Relaxed structures from a DFT study of a Si vacancy near the interface of HfSiO4 on Si(001)

They can include metastable forms and reference structures, such as a clean host or a free molecule. Learned potentials proposed many of the starting structures, and made any amorphous part.

A periodic cell (H4Hf19O88Si122, charge -1, net moment 1 μB), relaxed in r2SCAN:
233
Lattice="10.8885 0 0 0 10.8885 0 -1.2979 0.0441 32.6726" pbc="T T T"
O 9.285 1.409 0.139
O 1.242 3.916 0.076
O 3.622 6.798 0.08
Si 4.854 5.749 0.425
Si 5.645 10.219 0.415
Si 0.283 5.201 0.46
Si 8.14 2.481 0.63
Si 7.461 8.627 0.62
Si 10.388 0.325 0.696
Si 2.571 7.91 0.71
Si 2.315 2.857 0.756
Si 9.363 4.155 1.746
Si 6.514 1.21 1.76
Si 6.487 6.844 1.793
Si 3.872 9.506 1.849
Si 3.885 4.123 1.908
Si 9.222 9.544 1.888
Si 1.08 1.386 2.06
Si 1.135 6.709 2.061
Si 7.926 5.465 3.108
Si 5.231 2.657 3.166
Si 10.592 8.148 3.242
Si 10.618 2.818 3.309
Si 5.159 8.123 3.284
Si 2.508 10.859 3.252
Si 7.888 10.888 3.288
Si 2.541 5.405 3.389
Si 6.606 4.054 4.525
Si 3.853 1.354 4.61
Si 9.264 1.392 4.624
Si 9.232 6.788 4.597
Si 1.123 9.493 4.598
Si 6.539 9.499 4.637
Si 1.123 4.075 4.706
Si 3.863 6.795 4.711
Si 2.485 2.683 6.017
Si 7.924 2.736 5.989
Si 5.257 5.397 5.972
Si 10.623 5.457 5.998
Si 7.902 8.14 6
Si 2.471 8.159 6.018
Si -0.234 10.89 5.953
Si 5.196 10.874 5.998
Si 6.578 1.35 7.348
Si 3.87 4.06 7.345
Si 9.294 9.52 7.326
Si 1.12 1.323 7.381
Si 9.29 4.075 7.38
Si 1.106 6.8 7.368
Si 6.571 6.763 7.388
Si 3.838 9.514 7.386
Si -0.236 2.701 8.749
Si 5.215 2.694 8.711
Si 2.499 5.433 8.703
Si -0.244 8.171 8.713
Si 7.951 10.876 8.715
Si 7.933 5.417 8.763
Si 5.204 8.138 8.755
Si 2.476 10.859 8.761
Si 3.882 1.332 10.086
Si 9.295 1.329 10.133
Si 6.558 4.031 10.108
Si 1.173 4.062 10.087
Si 3.82 6.78 10.129
Si 9.3 6.814 10.087
Si 1.1 9.498 10.12
Si 6.597 9.516 10.098
Si -0.2 5.452 11.408
Si 7.875 2.644 11.496
Si 2.557 2.697 11.452
Si 5.196 5.391 11.469
Si 2.46 8.163 11.503
Si 7.968 8.174 11.479
Si -0.226 10.855 11.516
Si 5.235 10.873 11.473
Si 9.308 4.065 12.692
Si 1.262 1.304 12.812
Si 6.567 6.784 12.771
Si 3.87 9.53 12.837
Si 3.9 3.998 12.903
Si 1.096 6.788 12.868
Si 9.249 9.56 12.926
Si 6.547 1.275 12.964
Si -0.216 2.663 13.969
Si 7.954 5.41 14.055
Si 5.176 8.094 14.145
Si 2.475 5.363 14.162
Si 2.696 0.071 14.321
Si -0.239 8.196 14.256
Si 5.236 2.654 14.409
Si 7.738 10.714 14.41
Si 9.324 1.346 15.331
Si 1.04 4.018 15.398
Si 3.861 6.663 15.499
Si 9.08 6.886 15.487
Si 1.298 9.53 15.54
Si 6.726 4.07 15.556
Si 5.957 9.378 15.975
Si 3.965 1.452 16.096
Si -0.452 5.359 16.592
Si -0.045 0.189 16.669
Si 5.643 5.761 16.717
Si 8.459 2.991 16.77
Si 3.033 8.435 16.779
Si 2.021 2.526 16.943
Si 7.204 7.554 16.891
O 4.44 9.316 16.968
O 9.481 4.203 17.286
O 0.904 1.347 17.45
O 4.786 1.177 17.617
O 0.426 6.285 17.63
H 10.062 10.338 17.69
O 8.177 2.119 18.091
H 5.244 5.356 18.091
O 2.285 3.143 18.423
O 2.489 8.265 18.366
O 7.555 7.53 18.504
Si 4.571 1.116 19.227
Hf 0.647 7.32 19.236
O 2.986 0.65 19.495
O 9.906 8.643 19.702
O -0.367 0.564 19.829
Hf 8.787 1.851 19.936
Hf 1.414 2.138 19.931
O 9.841 6 19.94
O 4.949 2.493 19.997
Hf 3.232 9.489 20.004
O -0.186 3.335 20.127
O 5.144 10.647 20.121
O 7.466 0.484 20.194
O 1.24 9.335 20.204
O 4.183 5.121 20.265
Hf 8.252 7.371 20.306
O 8.276 3.779 20.415
O 1.815 6.353 20.418
Si -0.266 9.937 20.443
Si 9.686 4.512 20.663
O 4.025 7.809 20.724
Si 4.172 3.623 20.909
Si 3.339 6.317 20.968
O 2.646 3.159 21.078
O 7.554 9.093 21.155
Si 6.543 10.465 21.27
O 7.027 6.313 21.593
O 1.294 1.056 21.908
O -0.642 9.96 22.01
O 9.254 1.724 22.095
O 3.068 9.908 22.053
O 9.915 4.849 22.239
O 9.23 7.472 22.341
O 4.934 3.858 22.363
O 5.641 9.351 22.422
O 6.806 0.658 22.52
O 3.409 6.311 22.565
Si 2.576 0.431 22.739
O 3.785 1.43 22.928
Si 7.918 1.709 23.081
Hf 7.245 8.138 23.073
Hf 4.014 8.171 23.137
Hf 6.522 5.124 23.223
Si 9.596 6.129 23.189
Hf -0.271 0.45 23.283
O 7.258 3.159 23.35
O 5.664 7.056 23.74
O 1.995 8.052 23.937
O 8.188 5.938 24.008
O 1.773 0.118 24.121
Hf 4.624 2.756 24.123
O -0.022 6.237 24.161
O 8.782 0.998 24.31
O 7.73 9.188 24.616
Si 1.293 6.868 24.828
O 5.731 1.374 24.942
O -0.307 10.049 24.902
O 3.947 9.172 25.04
O 5.61 4.491 25.111
O 2.385 5.728 25.213
O 3.051 3.191 25.26
Hf 1.723 9.472 25.668
Hf 8.8 10.327 25.753
O 0.923 7.737 26.146
Si 2.522 4.428 26.161
Si 5.889 1.13 26.508
Si 4.509 9.267 26.566
O 7.403 0.688 26.91
O 9.798 1.174 26.925
O 1.069 4.259 26.899
O 5.013 10.751 26.927
O 5.637 8.178 26.996
Hf 5.697 4.457 27.14
O 5.584 2.525 27.239
O 1.162 10.615 27.194
O 3.578 4.638 27.412
O 3.152 9.122 27.428
O 8.957 9.188 27.373
O 7.615 4.715 27.698
Si 0.174 0.769 27.792
O 1.112 2.004 28.361
O 5.186 6.148 28.595
Si 5.785 7.661 28.552
Hf 8.382 1.089 28.655
Hf 0.593 4.088 28.741
O 9.557 3.204 28.851
Si 8.634 4.596 28.948
O 7.367 7.681 28.941
Si 8.462 8.889 28.873
O 3.54 0.842 29.005
O -0.934 5.607 29.026
O -0.61 0.301 29.168
Si 2.307 1.687 29.525
O 5.24 3.804 29.548
O 4.892 8.574 29.521
O 7.826 10.258 29.453
O 1.609 5.706 29.616
Hf 3.339 9.78 29.619
Hf 3.683 5.039 29.669
O 7.159 2.073 29.762
O 2.404 3.299 29.845
O -1.1 8.496 29.795
O 1.612 8.766 29.877
O 7.718 4.553 30.296
Si 6.547 3.4 30.419
Hf 0.167 6.996 30.375
O 1.589 0.645 30.554
Hf 0.196 10.084 30.708
O 3.857 10.236 31.532
O 3.977 5.377 31.564
O -0.925 6.063 31.714
H 6.597 8.261 31.927
O 6.151 3.182 31.963
O 0.434 8.399 32.029
O -1.004 10.769 32.05
H 1.71 2.196 32.328

A periodic cell (H4Hf19O88Si122), relaxed in r2SCAN:
233
Lattice="10.8885 0 0 0 10.8885 0 -1.2979 0.0441 32.6726" pbc="T T T"
O 1.252 3.916 0.037
O 9.275 1.413 0.116
O 3.627 6.796 0.056
Si 0.287 5.192 0.445
Si 4.854 5.751 0.441
Si 5.663 10.226 0.434
Si 8.132 2.479 0.622
Si 7.468 8.628 0.599
Si 10.373 0.333 0.691
Si 2.32 2.858 0.727
Si 2.579 7.9 0.71
Si 9.369 4.153 1.718
Si 6.522 1.21 1.755
Si 6.496 6.849 1.775
Si 3.88 9.502 1.833
Si 3.883 4.118 1.893
Si 9.224 9.541 1.867
Si 1.083 1.39 2.03
Si 1.144 6.694 2.046
Si 5.24 2.658 3.136
Si 7.936 5.465 3.072
Si 10.603 8.146 3.202
Si 2.514 10.86 3.211
Si 10.626 2.821 3.277
Si 5.168 8.125 3.261
Si 7.899 10.886 3.267
Si 2.55 5.399 3.371
Si 6.619 4.055 4.479
Si 9.245 6.787 4.549
Si 1.135 9.491 4.548
Si 3.866 1.348 4.558
Si 9.278 1.391 4.585
Si 6.548 9.501 4.603
Si 1.133 4.069 4.673
Si 3.876 6.794 4.677
Si 7.936 2.737 5.936
Si 5.275 5.395 5.92
Si 10.634 5.459 5.946
Si 7.917 8.139 5.941
Si -0.215 10.886 5.896
Si 5.205 10.878 5.95
Si 2.508 2.672 5.957
Si 2.48 8.164 5.967
Si 1.149 1.313 7.308
Si 6.589 1.356 7.289
Si 3.89 4.05 7.275
Si 9.305 4.075 7.316
Si 1.119 6.799 7.306
Si 6.594 6.764 7.319
Si 3.85 9.517 7.327
Si 9.312 9.515 7.255
Si 2.513 5.415 8.614
Si -0.235 8.166 8.644
Si 7.969 10.873 8.626
Si -0.198 2.699 8.651
Si 5.242 2.711 8.652
Si 7.957 5.427 8.691
Si 5.218 8.13 8.669
Si 2.496 10.862 8.7
Si 9.337 1.329 10.006
Si 3.891 1.361 10.01
Si 1.181 4.065 10.003
Si 6.591 4.06 10.039
Si 3.848 6.745 10.018
Si 9.323 6.805 10.027
Si 1.121 9.479 10.035
Si 6.615 9.508 9.993
Si 5.265 10.886 11.339
Si 2.566 2.736 11.378
Si 7.983 2.692 11.356
Si -0.177 5.438 11.352
Si 5.215 5.406 11.407
Si 2.469 8.085 11.371
Si 7.955 8.153 11.386
Si -0.211 10.854 11.398
Si 3.888 9.469 12.607
Si 1.233 1.33 12.678
Si 6.643 1.337 12.726
Si 9.355 4.072 12.68
Si 6.577 6.79 12.736
Si 3.912 4.038 12.841
Si 1.147 6.731 12.811
Si 9.3 9.502 12.779
Si -0.14 2.691 13.97
Si 7.951 5.401 14.037
Si 2.624 10.834 13.999
Si -0.254 8.114 14.134
Si 5.207 8.208 14.058
Si 7.893 10.827 14.149
Si 5.332 2.649 14.176
Si 2.545 5.405 14.215
Si 9.345 1.388 15.298
Si 1.215 9.524 15.329
Si 4.307 0.888 15.412
Si 1.175 3.942 15.469
Si 6.664 4.085 15.534
Si 3.893 6.883 15.515
Si 9.123 6.855 15.466
Si 6.244 9.761 15.531
Si -0.056 0.132 16.568
Si -0.462 5.237 16.603
O 3.532 1.648 16.679
Si 5.668 5.909 16.669
Si 8.353 2.928 16.763
Si 2.757 8.544 16.796
Si 7.228 7.732 16.851
Si 2.104 2.362 17.049
O 9.398 4.12 17.228
O 0.993 1.165 17.347
O 3.701 9.656 17.602
H 10.103 10.246 17.61
O 0.285 6.049 17.781
O 8.113 2.061 18.104
H 5.318 5.551 18.069
O 1.971 8.094 18.185
O 2.179 3.019 18.523
O 7.543 7.702 18.479
Hf 0.507 7.232 19.281
Hf 3.161 9.531 19.524
O 9.859 8.651 19.8
O -0.363 0.598 19.881
O 2.976 0.751 20.019
Hf 8.737 1.811 19.96
O 9.651 5.96 20.015
Hf 1.348 2.226 20.125
O 4.018 7.875 20.091
O -0.3 3.354 20.183
O 1.251 9.385 20.162
O 7.531 0.386 20.341
O 4.187 5.206 20.254
Hf 8.175 7.402 20.324
O 1.795 6.385 20.429
O 4.919 2.584 20.471
O 8.15 3.702 20.506
Si -0.242 9.95 20.475
O 5.162 10.689 20.596
Si 9.534 4.482 20.746
Si 3.377 6.539 20.753
Si 4.313 1.151 20.868
Si 4.06 3.849 21.098
O 2.533 3.356 21.23
O 7.559 9.043 21.32
Si 6.611 10.413 21.465
O 6.985 6.293 21.641
O 1.289 1.088 22.066
O -0.591 9.995 22.058
O 9.234 1.756 22.168
O 3.042 9.77 22.188
O 9.829 4.803 22.316
O 3.55 6.662 22.335
O 9.226 7.444 22.381
O 3.887 1.298 22.523
O 4.74 4.071 22.589
O 5.696 9.292 22.644
O 6.824 0.637 22.671
Si 2.557 0.294 22.78
Si 7.917 1.733 23.169
Si 9.588 6.114 23.243
Hf 7.296 8.068 23.226
Hf -0.275 0.487 23.347
Hf 6.474 5.186 23.273
Hf 4.035 8.29 23.316
O 7.099 3.11 23.446
O 5.686 6.99 23.905
O 8.172 5.966 24.072
O 2.002 8.055 24.075
O -0.026 6.23 24.207
O 1.918 0.182 24.256
Hf 4.685 2.826 24.266
O 8.801 1.05 24.395
O 7.79 9.196 24.694
Si 1.268 6.867 24.919
O 5.487 1.212 25.014
O -0.253 10.098 24.953
O 5.574 4.394 25.219
O 2.374 5.714 25.236
O 3.95 9.218 25.193
O 3.025 3.179 25.264
Hf 1.732 9.461 25.775
Hf 8.841 10.355 25.821
Si 2.499 4.415 26.193
O 0.891 7.722 26.242
Si 5.84 1.056 26.573
Si 4.511 9.225 26.713
O 7.404 0.724 26.892
O 1.045 4.243 26.918
O 9.805 1.178 26.974
O 5.61 8.09 27.066
O 5.093 10.657 27.147
O 5.534 2.471 27.258
Hf 5.676 4.404 27.282
O 1.14 10.583 27.302
O 3.552 4.619 27.442
O 8.947 9.196 27.419
O 3.129 9.093 27.53
O 7.603 4.685 27.746
Si 0.166 0.77 27.864
O 1.113 2.005 28.4
Si 5.779 7.626 28.637
Hf 8.361 1.084 28.682
O 5.172 6.117 28.686
Hf 0.582 4.082 28.771
O 9.554 3.197 28.898
Si 8.445 8.887 28.917
O 3.539 0.847 29.035
Si 8.633 4.588 28.993
O -0.939 5.602 29.043
O 7.367 7.664 28.997
O -0.639 0.324 29.229
O 5.232 3.786 29.528
O 7.792 10.256 29.473
Si 2.308 1.683 29.565
O 1.605 5.701 29.633
O 4.885 8.557 29.583
Hf 3.646 5.033 29.72
Hf 3.335 9.783 29.676
O 7.139 2.074 29.774
O -1.106 8.504 29.822
O 2.395 3.294 29.892
O 1.614 8.75 29.925
O 7.703 4.548 30.332
Si 6.527 3.398 30.435
Hf 0.167 7.006 30.392
O 1.592 0.626 30.577
Hf 0.19 10.075 30.737
O 3.992 5.351 31.591
O 3.871 10.264 31.555
O -0.94 6.066 31.708
H 6.596 8.27 31.902
O 6.111 3.176 31.968
O 0.41 8.393 32.052
O -1.018 10.764 32.054
H 1.729 2.196 32.311

A periodic cell (H4Hf19O88Si122, charge -3, net moment 1 μB), relaxed in r2SCAN:
233
Lattice="10.8885 0 0 0 10.8885 0 -1.2979 0.0441 32.6726" pbc="T T T"
O 9.304 1.417 0.147
O 1.267 3.92 0.088
O 3.632 6.804 0.076
Si 4.863 5.755 0.44
Si 5.658 10.218 0.422
Si 0.3 5.197 0.486
Si 7.479 8.632 0.637
Si 10.402 0.332 0.718
Si 8.157 2.482 0.652
Si 2.582 7.908 0.724
Si 2.337 2.863 0.781
Si 6.532 1.208 1.774
Si 9.384 4.155 1.766
Si 6.503 6.844 1.804
Si 3.907 4.131 1.929
Si 3.892 9.504 1.859
Si 9.239 9.552 1.906
Si 1.1 1.388 2.078
Si 1.156 6.708 2.081
Si 7.952 5.473 3.115
Si 5.258 2.66 3.173
Si 10.613 8.155 3.247
Si 7.91 0.008 3.3
Si 10.642 2.824 3.321
Si 5.18 8.124 3.29
Si 2.537 10.863 3.257
Si 2.57 5.413 3.404
Si 6.636 4.059 4.53
Si 3.885 1.356 4.616
Si 9.29 1.398 4.636
Si 9.261 6.793 4.605
Si 1.151 9.497 4.603
Si 6.565 9.501 4.643
Si 1.153 4.08 4.716
Si 3.893 6.801 4.729
Si -0.202 0.011 5.942
Si 2.523 2.686 6.009
Si 7.956 2.742 5.985
Si 5.29 5.405 5.965
Si -0.236 5.467 5.99
Si 7.938 8.145 5.992
Si 2.502 8.168 6.015
Si 5.228 10.882 5.989
Si 6.611 1.356 7.341
Si 3.907 4.066 7.336
Si 9.332 9.525 7.316
Si 1.157 1.327 7.371
Si 9.328 4.08 7.37
Si 1.141 6.802 7.362
Si 6.61 6.77 7.379
Si 3.877 9.524 7.379
Si -0.195 2.707 8.728
Si 5.256 2.707 8.693
Si 2.539 5.435 8.687
Si 7.978 5.426 8.74
Si 5.24 8.141 8.735
Si -0.201 8.18 8.693
Si 2.527 10.879 8.742
Si 7.989 10.882 8.692
Si 9.339 1.332 10.107
Si 3.919 1.365 10.079
Si 6.603 4.045 10.089
Si 1.214 4.062 10.079
Si 3.867 6.777 10.114
Si 9.349 6.816 10.064
Si 1.167 9.499 10.091
Si 6.632 9.526 10.078
Si -0.146 5.464 11.395
Si 7.999 8.161 11.441
Si 5.27 10.897 11.447
Si 2.596 2.719 11.471
Si 7.93 2.663 11.464
Si 5.239 5.391 11.461
Si 2.523 8.167 11.488
Si -0.149 10.867 11.467
Si 9.362 4.076 12.677
Si 1.316 1.288 12.816
Si 6.593 6.797 12.763
Si 3.921 9.55 12.824
Si 9.359 9.519 12.831
Si 6.585 1.315 12.922
Si 3.944 4.027 12.936
Si 1.174 6.784 12.86
Si -0.129 2.7 13.952
Si 7.984 5.408 14.035
Si 2.579 5.453 14.235
Si -0.189 8.164 14.228
Si 5.311 8.222 14.155
Si 7.92 10.758 14.233
Si 2.738 0.043 14.346
Si 5.243 2.628 14.431
Si 9.382 1.387 15.285
Si 1.142 4.018 15.414
Si 6.711 4.102 15.539
Si 9.159 6.846 15.467
Si 3.955 6.881 15.56
Si 1.283 9.512 15.551
Si 6.393 9.648 15.704
Si 4.052 1.343 16.155
Si -0.048 0.195 16.645
Si -0.448 5.266 16.596
Si 8.401 2.946 16.731
Si 5.731 5.887 16.693
Si 7.306 7.681 16.797
Si 2.087 2.468 16.954
Si 2.851 8.434 16.997
O 9.451 4.121 17.235
O 0.921 1.323 17.438
O 4.818 1.221 17.707
H 10.024 10.361 17.653
O 0.301 6.098 17.763
O 3.77 9.522 17.83
O 8.134 2.072 18.055
H 5.399 5.527 18.099
O 2.267 3.128 18.432
O 7.565 7.646 18.441
O 2.22 7.805 18.404
Si 4.531 1.121 19.298
Hf 0.529 7.185 19.334
O 2.944 0.701 19.593
O 9.845 8.608 19.736
O -0.417 0.55 19.817
Hf 3.186 9.438 19.77
Hf 8.736 1.818 19.907
Hf 1.377 2.143 19.942
O 9.663 5.944 19.976
O 4.905 2.512 20.06
O -0.273 3.319 20.135
O 1.201 9.336 20.096
O 7.427 0.468 20.204
O 5.105 10.66 20.178
O 4.078 5.136 20.272
Hf 8.159 7.392 20.274
O 8.171 3.709 20.445
Si -0.287 9.916 20.411
O 1.649 6.274 20.628
Si 9.569 4.46 20.695
O 3.877 7.803 20.717
Si 4.097 3.643 20.926
Si 3.223 6.311 21.01
O 2.57 3.187 21.107
O 7.494 9.096 21.164
Si 6.474 10.466 21.274
O 6.938 6.325 21.585
O 1.243 1.07 21.916
O -0.636 9.942 21.991
O 3.027 9.902 22.048
O 9.198 1.714 22.099
O 9.821 4.808 22.267
O 9.162 7.456 22.335
O 4.866 3.887 22.378
O 5.598 9.347 22.439
O 6.752 0.652 22.528
O 3.417 6.314 22.601
Si 2.542 0.411 22.712
O 3.732 1.439 22.939
Si 7.859 1.71 23.083
Hf 7.194 8.142 23.079
Hf 3.937 8.216 23.086
Hf 6.418 5.17 23.218
Si 9.523 6.115 23.187
Hf -0.309 0.447 23.256
O 7.143 3.133 23.378
O 5.621 7.074 23.759
O 1.931 8.046 23.927
O 8.116 5.931 24.008
O 1.729 0.113 24.107
Hf 4.631 2.727 24.11
O -0.089 6.234 24.158
O 8.734 1.002 24.314
O 7.696 9.184 24.631
Si 1.234 6.862 24.821
O -0.346 10.049 24.896
O 5.684 1.319 24.967
O 3.885 9.18 25.05
O 5.574 4.496 25.137
O 2.321 5.718 25.211
O 3.058 3.194 25.26
Hf 1.679 9.473 25.639
Hf 8.767 10.337 25.743
O 0.876 7.737 26.138
Si 2.508 4.422 26.156
Si 5.853 1.105 26.533
Si 4.462 9.246 26.571
O 7.379 0.69 26.932
O 9.778 1.181 26.938
O 1.06 4.234 26.909
O 5.589 8.144 26.986
O 5.005 10.711 26.969
Hf 5.673 4.439 27.14
O 1.153 10.631 27.169
O 5.545 2.506 27.251
O 3.557 4.647 27.415
O 8.945 9.206 27.378
O 3.118 9.105 27.451
O 7.6 4.693 27.699
Si 0.16 0.764 27.792
O 1.093 1.995 28.38
Si 5.769 7.646 28.544
O 5.184 6.129 28.612
Hf 8.372 1.076 28.665
Hf 0.581 4.08 28.75
O 9.546 3.194 28.865
Si 8.62 4.584 28.95
O 7.355 7.679 28.918
Si 8.454 8.886 28.873
O 3.519 0.836 29.017
O -0.949 5.597 29.03
O -0.616 0.279 29.168
Si 2.288 1.679 29.543
O 4.887 8.559 29.523
O 7.817 10.247 29.471
O 5.22 3.784 29.573
O 1.596 5.699 29.626
Hf 3.336 9.768 29.626
Hf 3.674 5.031 29.683
O 7.15 2.067 29.77
O -1.112 8.482 29.8
O 2.39 3.292 29.855
O 1.607 8.764 29.888
O 7.702 4.549 30.297
Si 6.537 3.391 30.434
Hf 0.158 6.989 30.394
O 1.571 0.645 30.577
Hf 0.187 10.076 30.722
O 3.867 10.231 31.534
O 3.975 5.376 31.571
O -0.925 6.052 31.728
H 6.617 8.269 31.942
O 6.161 3.179 31.981
O 0.431 8.392 32.04
O -1.004 10.768 32.061
H 1.738 2.207 32.351

A periodic cell (H4Hf19O88Si122, charge -1, net moment 1 μB), relaxed in r2SCAN:
233
Lattice="10.8885 0 0 0 10.8885 0 -1.2979 0.0441 32.6726" pbc="T T T"
O 1.257 3.925 0.048
O 9.288 1.421 0.131
O 3.636 6.809 0.076
Si 0.293 5.203 0.448
Si 4.866 5.762 0.428
Si 5.664 10.23 0.416
Si 8.145 2.488 0.632
Si 7.476 8.635 0.597
Si 10.387 0.337 0.69
Si 2.329 2.868 0.731
Si 2.582 7.914 0.71
Si 9.38 4.16 1.728
Si 6.528 1.212 1.751
Si 6.505 6.856 1.774
Si 3.888 9.511 1.833
Si 3.896 4.13 1.889
Si 9.232 9.548 1.867
Si 1.094 1.397 2.033
Si 1.151 6.704 2.049
Si 5.247 2.663 3.134
Si 7.943 5.473 3.075
Si 10.609 8.153 3.206
Si 2.524 10.867 3.214
Si 10.636 2.826 3.282
Si 5.176 8.132 3.259
Si 7.904 10.891 3.266
Si 2.559 5.407 3.37
Si 6.625 4.06 4.481
Si 3.873 1.356 4.56
Si 9.284 1.396 4.585
Si 9.251 6.793 4.553
Si 1.142 9.498 4.551
Si 6.554 9.507 4.604
Si 1.143 4.076 4.674
Si 3.884 6.801 4.678
Si 7.942 2.742 5.938
Si 5.281 5.401 5.922
Si 10.64 5.463 5.948
Si 7.922 8.145 5.944
Si -0.211 10.892 5.899
Si 2.515 2.679 5.96
Si 2.487 8.168 5.97
Si 5.211 10.884 5.952
Si 1.153 1.321 7.311
Si 6.594 1.361 7.292
Si 3.895 4.055 7.278
Si 9.311 4.08 7.319
Si 1.124 6.803 7.309
Si 6.599 6.769 7.323
Si 3.857 9.523 7.331
Si 9.317 9.52 7.259
Si 2.517 5.419 8.619
Si -0.231 8.17 8.647
Si 7.973 10.877 8.63
Si -0.194 2.705 8.658
Si 5.246 2.715 8.654
Si 7.962 5.431 8.695
Si 5.224 8.135 8.675
Si 2.499 10.867 8.702
Si 9.34 1.332 10.011
Si 3.894 1.365 10.012
Si 1.185 4.07 10.013
Si 6.593 4.065 10.041
Si 3.851 6.749 10.022
Si 9.328 6.81 10.031
Si 1.124 9.484 10.038
Si 6.623 9.511 10.002
Si 5.264 10.887 11.342
Si 2.57 2.736 11.385
Si 7.982 2.695 11.357
Si -0.173 5.448 11.36
Si 5.218 5.41 11.411
Si 2.47 8.089 11.374
Si 7.965 8.155 11.398
Si -0.211 10.855 11.404
Si 3.89 9.468 12.613
Si 1.238 1.325 12.682
Si 6.642 1.337 12.726
Si 9.355 4.077 12.678
Si 6.579 6.794 12.743
Si 3.913 4.044 12.847
Si 1.149 6.745 12.823
Si 9.311 9.502 12.796
Si -0.139 2.694 13.959
Si 7.954 5.405 14.041
Si 2.62 10.82 14.009
Si 5.205 8.207 14.067
Si 5.332 2.651 14.175
Si 2.549 5.419 14.219
Si -0.233 8.132 14.17
Si 7.886 10.824 14.151
Si 9.347 1.384 15.278
Si 4.297 0.89 15.406
Si 1.252 9.524 15.397
Si 1.166 3.956 15.452
Si 6.669 4.08 15.532
Si 3.893 6.891 15.533
Si 9.124 6.86 15.473
Si 6.24 9.757 15.545
Si -0.06 0.15 16.574
Si -0.468 5.235 16.604
O 3.495 1.649 16.651
Si 5.666 5.896 16.667
Si 8.356 2.911 16.753
Si 7.226 7.718 16.862
Si 2.79 8.527 16.896
Si 2.083 2.397 17.043
O 9.392 4.109 17.206
O 0.946 1.227 17.344
H 10.078 10.262 17.595
O 3.742 9.588 17.729
O 0.285 6.019 17.784
O 8.12 2.03 18.075
H 5.316 5.53 18.066
O 1.985 8.002 18.226
O 2.2 3.075 18.494
O 7.534 7.677 18.476
Hf 0.511 7.174 19.317
Si 4.66 1.13 19.623
O 3.026 0.755 19.713
Hf 3.183 9.475 19.698
O -0.402 0.527 19.848
O 9.86 8.6 19.78
Hf 8.743 1.777 19.952
O 9.654 5.928 20.006
Hf 1.409 2.175 20.104
O -0.261 3.308 20.183
O 4.01 7.783 20.221
O 1.242 9.333 20.193
O 7.411 0.449 20.288
O 4.177 5.121 20.301
Hf 8.159 7.376 20.342
O 4.966 2.534 20.375
O 5.104 10.596 20.425
O 8.181 3.673 20.457
O 1.774 6.304 20.477
Si -0.257 9.9 20.467
Si 9.565 4.442 20.73
Si 3.357 6.426 20.833
Si 4.101 3.716 21.096
O 2.56 3.278 21.222
O 7.532 9.066 21.263
Si 6.518 10.421 21.412
O 6.97 6.299 21.653
O 1.296 1.026 21.969
O -0.619 9.934 22.045
O 9.231 1.693 22.124
O 3.081 9.829 22.125
O 9.821 4.785 22.303
O 3.5 6.575 22.418
O 9.207 7.43 22.359
O 6.811 0.613 22.641
O 4.796 3.993 22.568
O 5.654 9.298 22.573
Si 2.592 0.351 22.769
O 3.756 1.419 22.98
Si 7.911 1.705 23.132
Si 9.567 6.098 23.226
Hf 7.254 8.077 23.181
Hf -0.269 0.424 23.318
Hf 6.46 5.139 23.327
Hf 4.007 8.278 23.274
O 7.188 3.13 23.397
O 5.662 7.027 23.882
O 1.975 8.042 24.037
O 8.165 5.961 24.071
O 1.766 0.075 24.161
Hf 4.593 2.712 24.212
O -0.037 6.215 24.182
O 8.801 1.022 24.364
O 7.74 9.181 24.686
Si 1.261 6.846 24.889
O 5.665 1.299 25.035
O -0.315 10.037 24.961
O 5.599 4.45 25.209
O 2.368 5.698 25.225
O 3.908 9.221 25.161
O 3.026 3.157 25.346
Hf 1.673 9.453 25.719
Hf 8.789 10.351 25.797
Si 2.506 4.422 26.209
O 0.889 7.698 26.218
Si 5.866 1.105 26.6
Si 4.487 9.263 26.676
O 1.05 4.274 26.944
O 7.402 0.705 26.965
O 9.798 1.196 26.968
O 5.614 8.156 27.055
O 5.034 10.717 27.085
Hf 5.689 4.436 27.214
O 5.557 2.505 27.312
O 1.161 10.617 27.251
O 8.946 9.213 27.419
O 3.558 4.654 27.46
O 3.132 9.099 27.534
O 7.614 4.704 27.741
Si 0.174 0.783 27.83
O 1.114 2.015 28.398
Si 5.783 7.657 28.613
Hf 8.384 1.099 28.702
O 5.188 6.144 28.659
Hf 0.586 4.091 28.785
O 9.556 3.209 28.91
Si 8.453 8.905 28.914
O 3.538 0.854 29.044
Si 8.632 4.601 28.991
O 7.367 7.689 28.99
O -0.938 5.615 29.056
O -0.611 0.316 29.206
O 7.823 10.27 29.508
Si 2.306 1.695 29.563
O 5.229 3.803 29.573
O 1.606 5.713 29.649
O 4.895 8.572 29.584
Hf 3.337 9.782 29.639
Hf 3.671 5.048 29.691
O 7.155 2.084 29.804
O -1.099 8.508 29.819
O 2.397 3.306 29.891
O 1.612 8.76 29.917
O 7.709 4.566 30.336
Si 6.536 3.413 30.445
Hf 0.166 7.01 30.384
O 1.588 0.649 30.588
Hf 0.2 10.086 30.723
O 3.867 10.264 31.546
O 3.999 5.382 31.581
O -0.94 6.08 31.719
H 6.612 8.27 31.906
O 6.131 3.199 31.988
O 0.421 8.404 32.052
O -1.008 10.772 32.054
H 1.735 2.205 32.315
